Calculated properties

Crystal, Space group, Case, Functional, Remark, Result
Cl absorbed interstitially just under the Si-terminated Mo3Si(110) surface, -, "1.5 Cl nm⁻², minimum-energy site for 2.15 Å ≤ depth ≤ 4.3 Å", BEEF-vdW on rescaled rev-vdW-DF2 geometries, the same calculation in rev-vdW-DF2 missed its lab check on pure metals, Cl absorption energy relative to gas-phase HCl − ½ H2 (negative = exothermic) 7.55 eV; energy relative to the adsorbed state Cl* 8.45 eV
cubic Dy2O3, -, interstitial ruthenium, DD-RSH-CAM, a lower state may be missing; less sure for a partly filled d or f shell; an unsure finite-size correction; a charge may not be stable; the carriers may be the host's own; the host's gap may be too wide; this method missed its lab check, (6+/5+) charge transition level above the VBM 0.56 eV; (6+/5+) charge transition level below the CBM 6.17 eV
Ni at the Cu(111)/C-terminated 3C-SiC(-1-1-1) coincidence interface, -, "solute at its lowest-energy site, one per 0.72 nm², with SiC strained -1.4% and -1.4% to fit a 13:9 surface-cell match at 13.9° rotation", r²SCAN, "an idealized interface, with no sites tried inside the SiC", shortest Ni-Cu distance from the solute 2.47 Å; Bader partial charge of the Ni impurity atom -0.10 e; Hirshfeld magnetic moment on the Ni solute atom 0.00 μB; site volume of the Ni solute from Voronoi tessellation 11.2 Å³
bare InP (110) substrate, -, "C atom (bonded to O and 2 C; one of 2 alike) of intact adsorbed acetylacetone (enol), areal coverage of 0.68 per square nanometer", r2SCAN ΔSCF on r2SCAN+rVV10 geometries, "not checked against measurements; less sure, as electrons probably drifted into a level that the hole pulls down", "C 1s XPS chemical shift vs. C bonded to O and 2 C in gaseous acetylacetone, C–O 1.25 Å, C–C 1.43–1.50 Å -0.98 eV; final-state (screening) part of the C 1s shift (relative to C bonded to O and 2 C in gaseous Hacac, C-O 1.25 Å, C-C 1.43 to 1.50 Å) -2.47 eV"
CH2C(O)CHC(CH2)O* + O* -> CH2C(O)CHC(CH)O* + OH* on Rh (100), -, -, RPBE//rev-vdW-DF2, -, "ETS − EIS, with the reactants adsorbed separately as the initial state 1.29 eV"
clean (0001) surface of β-Si3N4, -, "F atom (bonded to C; one of 6 alike) of intact adsorbed hexafluoroacetylacetone (enol), areal coverage of 0.67 per square nanometer", r2SCAN ΔSCF on r2SCAN+rVV10 geometries, "its lab check passed, but had no case like this; the surface is metastable, as it has a lower form; at best metastable, as a reacted form is lower", "F 1s binding energy (referenced to the vacuum level of the adsorbate-free surface, calibrated to one measured line) 693.51 eV"
AuSn, "P63/mmc, hexagonal", "structure type NiAs, tensile axis ∥ [0001], other σij = 0", PBEsol, the same calculation in r2SCAN missed its lab check, "theoretical tensile strength, taken at the first true-stress peak 4.65 GPa"
polar orthorhombic (Pca21) ZrO2 with Gd on 12.5% of the cation sites and compensating vacancies on 3.12% of the O sites, -, "εxx = εyy = +2% referred to the polar phase's (111) plane, this phase's own lowest-energy orientation, one SQS realization, Zr28Gd4O62", r2SCAN+rVV10, the best-oriented polar phase is strongly distorted, volume per cation site 35.65 Å³; mean in-plane stress (tensile positive) 5.5 GPa
amorphous In-Zn oxide (In:Zn = 5:1), -, "O atom (bonded to 4 In; 3.28 Å from the defect) at an O vacancy holding one H (charge +1; as H on metal; the missing O was bonded to 1 In and 2 Zn; nearest metals Zn at 1.8 Å, Zn at 1.9 Å, In at 2.0 Å, In at 3.2 Å and In at 3.7 Å)", LAK on r2SCAN geometries, such values missed their lab check; a learned potential made the glass, ¹⁷O quadrupole coupling C_Q (eQV_zz/h) 3.02 MHz
alpha-quartz SiO2, "P3221, trigonal", "complex formed by interstitial hydrogen and the silicon vacancy, M_tot = 1 μ_B at q = -2, M_tot = 0 μ_B at q = -3, metastable state at q = -3", HISS, one charge is never the lowest (negative U); an unsure charge correction; one vibration describes it poorly; such values missed their lab check, "electron–phonon coupling strength (Huang–Rhys factor) in charge state -2, from the geometry of charge state -3 37; effective phonon energy at charge -2, -2/-3 configuration coordinate 42 meV; electron–phonon coupling strength (Huang–Rhys factor) in charge state -3, from the geometry of charge state -2 110; effective phonon energy at charge -3, -2/-3 configuration coordinate 22 meV"
amorphous gallium-zinc oxide (5:1 Ga:Zn), -, "Ga atom (with a share of the trapped electrons; neighbours O at 1.86, 1.91 and 1.92 Å; nearest metal Ga at 2.49 Å; 1.53 Å from the defect) at an O vacancy (charge 0; the missing O was bonded to 3 Ga; nearest metals Ga at 1.5 Å, Ga at 1.5 Å, Ga at 2.4 Å, Ga at 2.9 Å and Ga at 3.3 Å)", LAK on r2SCAN geometries, such values missed their lab check; a learned potential made the glass, C_Q(⁷¹Ga) -20.4 MHz; quadrupolar asymmetry parameter ηQ 0.23
"amorphous mixed oxide of indium, gallium and zinc in the atomic proportions 2:1:3", -, "Zn atom (bonded to 4 O; 3.67 Å from the defect) at an O vacancy holding two H (charge +2; as one H on metal and a hydroxyl; the missing O was bonded to 3 In and 1 Zn; nearest metals In at 2.0 Å, Zn at 2.3 Å, In at 2.4 Å, In at 2.8 Å and Zn at 2.8 Å)", r²SCAN, "such values missed their lab check; a learned potential made the glass; the sign means little, as η is near 1", C_Q(⁶⁷Zn) -19.5 MHz; quadrupolar asymmetry parameter ηQ 0.99
Sn guest atoms at the symmetric (10-13)[1-210] tilt boundary of hcp Ru, -, "substitutional (Ru replaced), solute loading 4.5 atoms per nm²", r²SCAN, -, shortest tin-tin distance 2.70 Å; minimum Sn-Ru distance 2.80 Å; Sn solute Bader net charge 0.45 e; change in grain boundary normal expansion with respect to the clean boundary 0.16 Å
"amorphous mixed oxide of indium, gallium and zinc in the atomic proportions 1:1:4", -, "O atom (bonded to 1 In and 3 Zn at 1.93 to 2.12 Å), defect-free quenched configuration #5", LAK on r2SCAN geometries, such values missed their lab check; a learned potential made the glass, ¹⁷O quadrupole coupling C_Q (eQV_zz/h) 3.25 MHz
reaction Zr(CH3)2Cp2* + H* → Zr(CH3)2(Cp)* + CpH* on Si-terminated ZrSi2(021) (axes c < a < b), -, -, optB88-vdW//rev-vdW-DF2, "the same calculation in rev-vdW-DF2 missed its lab check; the saddle is only one stage's, and another may be higher; a much lower path may exist; DFT didn't follow the whole path", "ETS − EIS, with the reactants adsorbed separately as the initial state 2.53 eV"
3C-GaP, -, "osmium-on-gallium substitution, overall spin moment 0 μB when the defect charge is +1, 1 μB when it is 0", HISS, such values missed their lab check, emission FWHM at 0 K for electron capture in charge state +1 0.16 eV; full width at half maximum of the emission band at 0 K for hole capture at charge 0 0.16 eV
reaction Ir(MeCp)(chd)* → Ir(MeCp)* + chd* on Ir(211) precovered with 1.6 (MeCp) per nm², -, "1.82 nm² cell, chd: 1,3-cyclohexadiene", RPBE//rev-vdW-DF2, -, energy of the activated complex relative to the reactant in the gas phase 2.14 eV
ordered Hf0.5Zr0.5O2, "Pc, monoclinic", "complex formed by a lanthanum-on-zirconium substitution and a lanthanum-on-hafnium substitution, polar orthorhombic phase, Hf and Zr in alternate (001) planes, charge -1, spin 1/2, about C1 symmetry, nucleus: Hf with 7 O at 2.11 to 2.15 Å, 2.14 Å from the atom with the most spin", HSE06, this charge is never the stable one; the defect's images may have set the spin's place; the isotropic part lacks core polarization, isotropic component of the ¹⁷⁷Hf hyperfine tensor -15.5 MHz; ¹⁷⁷Hf anisotropic hyperfine parameter b (A∥ = a + 2b) -0.48 MHz
"reactant complex (RC) of CoCl2 + CH3CH(CH3)OH → Co(CH3CH(CH3)O)Cl + HCl, a gas-phase protolysis", -, total spin 3/2, ωB97X-D3(BJ), -, r(H–Cl) for the bond made in the reaction 2.91 Å; Mayer bond index of the H-Cl bond that the reaction creates 0.03
second transition state in the aqueous cleavage of the B-O bond of B(OH)F-OSi(OH)3 (a cluster model of borosilicate glass) by OH⁻ with N(CH3)4⁺, -, "3 further explicit waters, etchant at 1 mol/L, its parts already together, associative path; at this point: B-O breaks", B3LYP-D4/C-PCM, -, d(B–O) for the bond to the leaving group 2.240 Å; abs(ν_imag) 146 cm^-1
Cu (fcc) sigma-7 (321)[-111] symmetric tilt grain boundary with Ta solute, -, "Cu substitutional site, 1.1 Å off the boundary plane, 1 solute/0.96 nm²", r²SCAN, this method missed its lab check, "dopant or impurity segregation energy, bulk Cu substitutional site as zero (negative if trapped) -0.38 eV"
"O + Pt(CH3)2(CO)2 → OH + Pt(CH2)(CH3)(CO)2 (abstraction, gas phase)", -, -, PW6B95-D3(BJ)//ωB97X-D3(BJ), the same calculation in ωB97M-V missed its lab check on transition metals' reaction enthalpies, ΔH_rxn at 298 K -21.4 kJ/mol
3C-SiC, F-43m, "C on Si's site next to C on Si's site, 3C polytype, charge +2, Cs symmetry, local vibrational mode: the 5th highest of 6, mostly of atoms other than the defect's C and C, in a phonon gap", r²SCAN, the structure may be metastable in r2SCAN, "weight in the mode's kinetic energy distribution (KED) of a single C at 1.53 Å from the defect C, 2nd highest of 3 such atoms 0.04; fraction of the mode's kinetic energy on one C atom 1.53 Å from the defect C (3rd largest among 3 such atoms) 0.03"
gaseous Sc(Me-amd)2(NH2NH), -, "Me-amd: N,N'-dimethylacetamidinate", ωB97X-D3(BJ), -, net dipole moment 1.69 D
a Si dangling bond (backed by two Si and one Ge) near the interface of SiO2 on Si0.5Ge0.5(001) strained to Si, -, "0.8 Å into the Si0.5Ge0.5 from interface 2, total charge 0, reaction: Si-H + HF → Si-F + H2", HSE06, one path at one site in one model; the reactants have a lower arrangement; not checked against measurements, forward barrier height 1.49 eV; ΔE = E_final − E_initial -0.25 eV
extra Bi atom in porous organosilicate glass (SiCOH) with two methyl groups to three Si, -, "charge state -1, EF at midgap, averaged over the lowest-energy site of each cell", DD-PBE0 on r2SCAN geometries, not checked against measurements; the glass is a bond-switching model, solution energy relative to a free bismuth atom 3.07 eV
amorphous In-Ga-Zn oxide (In:Ga:Zn = 3:2:1), -, "In atom (bonded to 5 O at 2.06 to 2.47 Å), defect-free, quenched sample 8", LAK on r2SCAN geometries, "such values missed their lab check, which had only other elements; a learned potential made the glass", ¹¹⁵In quadrupolar coupling constant C_Q -125 MHz
GaSb (F-43m) with Sn on 6.25% of the Ga sites (1.1×10²¹ cm⁻³), -, "periodic array of neutral dopants, at the undoped r2SCAN+rVV10 lattice, no spin-orbit coupling", r²SCAN, not checked against measurements, "EV(doped) − EV(undoped) with the host cores aligned -0.068 eV; valence-band-edge spectral weight after doping 99 %; proportion of the VBM wavefunction residing on Sn 1.5 %; CBM shift upon doping, with host-core alignment -0.086 eV; retained spectral weight at the conduction band minimum (CBM) 97 %; proportion of the CBM wavefunction residing on Sn 4.3 %"
amorphous gallium-zinc oxide (1:1 Ga:Zn), -, "O atom (bonded to 2 Ga and 1 Zn at 1.88 to 1.92 Å), defect-free quenched configuration #6", r2SCAN with semicore states, such values missed their lab check; a learned potential made the glass, ¹⁷O quadrupole coupling C_Q (eQV_zz/h) 3.67 MHz
wurtzite GaN, P63mc, "Mn on Ga's site next to Zn on Ga's site, charge +1, spin 1, about Cs symmetry, nucleus: Zn with 4 N at 1.99 to 2.18 Å, part of the defect, 3.24 Å from the atom with the most spin", PBEsol on HSE06 geometries, -, zinc-67 nuclear quadrupole coupling constant (NQCC) 31.1 MHz; spin-up minus spin-down electron count in the atom's Voronoi cell 0.008 electrons
amorphous HfO2 with 6.7 F atoms/nm², -, "surface Hf atom (bonded to 3 O and 4 F, and to N of the adsorbate; 2.6 Å below the adsorbate-free surface's top heavy atom) beside intact adsorbed Hf(NMe2)4, areal coverage of 0.84 per square nanometer", HSE06 ΔSCF on r2SCAN+rVV10 geometries, "its lab check passed, but had no case like this; one small patch, and a learned potential made the glass; the surface is metastable, as it has a lower form; its calibration, in a metal, may not carry over; less sure for a transition metal in a compound", "Hf 4f7/2 binding energy (referenced to the vacuum level of the adsorbate-free surface, calibrated to one measured line) 22.55 eV"
"(010)-oriented β-Ga2O3 with a hydroxylated surface, 5.8 terminal and 5.8 bridge-bonded OH per nm²", -, "reaction OH* + H2S → SH* + H2O (surface group's replacement), lateral cell area of 1.37 nm²", rev-vdW-DF2//r2SCAN+rVV10, not checked against measurements; the barrier may be largely the molecule's release from another site, "activation energy from the adsorbed state 0.35 eV; transition state energy with respect to the isolated reactants -0.16 eV; Ea,rev (from adsorbed products) 0.40 eV; effective energy barrier including the desorption step (largest climb from any state to any later state) 0.41 eV"